Q: What does harmonic transition-state theory on r²SCAN+rVV10//rev-vdW-DF2 give for the reaction Ni(CH2CHCH2)(Cp)* + H* → Ni(Cp)* + CH3CHCH2* on Ni-terminated δ-Ni2Si(100) (axes b < a < c) (remark: the same calculation in rev-vdW-DF2 missed its lab check on barriers; only an estimate, as no saddle converged)?
A: The log10(kf/s⁻¹) at 200 °C, per site at unit coverages is 4.5, the log10(kf/s⁻¹) at 300 °C, per site at unit coverages is 6.0, the log10(kf/s⁻¹) at 400 °C, per site at unit coverages is 7.1 and the log10 kb (s⁻¹ per site, unit coverages) at 300 °C is 1.3.

Q: What does PBEsol on HSE06 geometries give for the complex formed by a Ti atom occupying an In lattice site and an O interstitial in bixbyite indium oxide (charge 0, spin 1/2, on the In site with 6 O at a mean 2.19 Å, about C1 symmetry, nucleus: In with 6 O at 2.13 to 2.21 Å, 2.15 Å from the atom with the most spin) (remark: this charge is never the stable one)?
A: The CQ(¹¹⁵In) is 180 MHz and the atomic spin population (Voronoi partitioning) is -0.002 electrons.

Task: estimate the PBE0-D3(BJ)//ωB97X-D3(BJ) result for the reaction ZnFBr(g) + e⁻ → ZnF⁻(g) + Br(g) (remark: not checked against measurements).
Answer: thermochemical onset at 0 K 1.93 eV

Q: What does r²SCAN+rVV10 give for the reaction Hf(NMe2)4 → HfC6H18N3* + C2H6N* (Hf(NMe2)4 = tetrakis(dimethylamido)hafnium) on (2×1)-O/Mo(110) with 1/2 ML of O at 3-fold sites (1.12 nm² cell) (remark: not checked against measurements)?
A: The ΔEr for forming the adsorbed products from the non-interacting reactants, with the surface annealed is -3.51 eV.